When P1 Ru1 Sb1 [Pmn2<sub>1</sub>] is calculated with SevenNet-l3i5 (machine-learned potential), the Hill-averaged shear modulus G<sub>H</sub> is 55.01 GPa, the VRH Young's modulus is 146.1 GPa, the ν<sub>VRH</sub> is 0.328, the longitudinal sound speed in the polycrystalline material is 5.246 km s⁻¹, the S-wave velocity of the polycrystalline material is 2.655 km s⁻¹ and the Debye temperature derived from elastic moduli is 338.1 K.